First-principles data

monoclinic HfO2(010) between TiN(001) electrodes, N atom (bonded to 4 Ti at 2.05 to 2.10 Å and 1 La at 2.52 Å; bonded to the added La; in the electrode's outer plane) at La on Ti's site (1.0 Å outside the electrode's outer plane) in a stack
functional: PBEsol ΔSCF on r²SCAN geometries
remark: atoms' shifts narrowly missed their lab check; one small model of the interface; the stack has a lower, rebuilt form; includes a wider rearrangement of the stack
Fermi-level-referenced N 1s binding energy (calibrated with one measured line): 396.64 eV
N 1s core-level shift (CLS) referenced to the mean binding energy within the electrode in the absence of the defect: -0.62 eV
ΔE_init(N 1s) relative to the mean binding energy inside the electrode of the defect-free cell: -0.59 eV
core-hole relaxation part of the N 1s chemical shift with respect to the average line inside the electrode in the pristine structure: -0.03 eV

non-crystalline Al2O3 carrying 7.2 OH per nm² of surface, N atom (in C12H31MoN4; bonded to 2 C and Mo; accepting an H bond from O) of reacted Mo(NtBu)2(NMe2)2 (turned into C12H31MoN4 (with H from the slab, on O)), 0.45 nm⁻² coverage
functional: PBEsol ΔSCF on r²SCAN+rVV10 geometries
remark: its lab check passed, but had no case like this; one small patch, and a learned potential made the glass; the surface is metastable, as it has a lower form; other products may be lower
N 1s core ionization energy (relative to the vacuum level of the surface with no adsorbate, calibrated using one experimental peak): 403.53 eV

adsorbate-free β-Si3N4(10-10), surface N atom (bonded to 4 Si; 1.9 Å below the adsorbate-free surface's top heavy atom; one of 2 alike) beside reacted InMe3 (split into CH3In (on N) and 2 × CH3 (on Si)), 0.76 nm⁻² coverage
functional: PBEsol ΔSCF on r²SCAN+rVV10 geometries
remark: its lab check passed, but had no case like this; other products may be lower
N 1s core ionization energy (relative to the vacuum level of the surface with no adsorbate, calibrated using one experimental peak): 403.99 eV
XPS chemical shift of N 1s from the substrate component: 0.33 eV

hydroxylated α-cristobalite SiO2(101) (single silanols, 4.9 OH/nm²), N atom (in C2H7NSSb; bonded to 2 C and Sb; accepting an H bond from O) of the adsorbed product of the step O-Sb(NMe2)2* + H2S → O-Sb(NMe2)(SH)* + HNMe2 (earlier: Sb(NMe2)3 binds at O-H and loses NMe2 as HNMe2), 0.61 nm⁻² coverage
functional: HSE06 ΔSCF on r²SCAN+rVV10 geometries
remark: its lab check passed, but had no case like this; the product may have lower forms; less sure, as electrons probably drifted into a level that the hole pulls down
N 1s core ionization energy (relative to the vacuum level of the surface with no adsorbate, calibrated using one experimental peak): 404.39 eV

Al2O3 (amorphous) contacted on both sides by TiN(001), N atom (bonded to 6 Ti at 2.10 to 2.12 Å; 3.0 Å from the defect's centre; 2.1 Å into the electrode from the electrode's other outer plane) at O on N's site (4.2 Å into the electrode from the electrode's outer plane) in a stack
functional: PBEsol ΔSCF on r²SCAN geometries
remark: atoms' shifts narrowly missed their lab check; one small model of the interface; the stack has a lower, rebuilt form
Fermi-level-referenced N 1s binding energy (calibrated with one measured line): 397.55 eV
N 1s core-level shift (CLS) referenced to the mean binding energy within the electrode in the absence of the defect: 0.19 eV
ΔE_init(N 1s) relative to the mean binding energy inside the electrode of the defect-free cell: 0.12 eV
core-hole relaxation part of the N 1s chemical shift with respect to the average line inside the electrode in the pristine structure: 0.07 eV

hydroxylated monoclinic HfO2(-111) surface (2.3 terminal OH/nm², 2.3 bridging OH/nm²), N atom (bonded to 2 C and Sn; N-C 1.44 to 1.45 Å, N-Sn 2.08 Å) of intact adsorbed Sn(NMe2)4, 0.76 nm⁻² coverage
functional: HSE06 ΔSCF on r²SCAN+rVV10 geometries
remark: its lab check passed, but had no case like this; at best metastable, as a reacted form is lower
N 1s core ionization energy (relative to the vacuum level of the surface with no adsorbate, calibrated using one experimental peak): 402.39 eV

OH-terminated m-ZrO2(001) (7.5 bridging OH nm⁻²), N atom (in C8H26HfN4; bonded to H, 2 C and Hf) of reacted Hf(NMe2)4 (turned into C8H26HfN4 (with H2 from the slab, on O)), 0.93 nm⁻² coverage
functional: HSE06 ΔSCF on r²SCAN+rVV10 geometries
remark: its lab check passed, but had no case like this; other products may be lower
N 1s core ionization energy (relative to the vacuum level of the surface with no adsorbate, calibrated using one experimental peak): 405.40 eV

bare anatase TiO2(101), N atom (bonded to 2 H and C, and to Ti of the surface) of intact adsorbed aniline, coverage 0.86 per nm²
functional: PBEsol ΔSCF on r²SCAN+rVV10 geometries
N 1s core ionization energy (relative to the vacuum level of the surface with no adsorbate, calibrated using one experimental peak): 405.62 eV